Computed values

r²SCAN gives Hf3FeSi3 [C2/m] an average atomic basin volume of hafnium from Bader analysis of 14.4 Å^3, an average atomic basin volume of iron from Bader analysis of 13.4 Å^3 and an average atomic basin volume of silicon from Bader analysis of 18.4 Å^3.
r²SCAN predicts that SrIr2Ga9 [P6/mmm] has an average atomic basin volume of strontium from Bader analysis of 20.8 Å^3, an average atomic basin volume of iridium from Bader analysis of 21.5 Å^3 and an average atomic basin volume of gallium from Bader analysis of 17.9 Å^3.